Within HSE06-D3(BJ)//r²SCAN+rVV10 with a ωB97M-V cluster correction, the etch step (*NH)2(*O)SiF + HF(g) + H2O(g) → (*NH)2SiF2 + *OH + H2O(g) (HF breaking the Si-O back bond, with H2O as the proton's relay; NH in place of two of the site's O neighbours) on α-cristobalite SiO2(101) with 4.9 single silanols per nm² (1.63 nm² cell) (remark: not checked against measurements) is found to have a coadsorption energy E<sub>coads</sub> of both reactant molecules (negative = bound) of -1.17 eV, an E(separated products) − E(separated reactants) of -0.01 eV, an adsorbed product complex energy with respect to the isolated reactants of -0.71 eV and a desorption energy E<sub>des</sub> of the volatile product of 0.70 eV.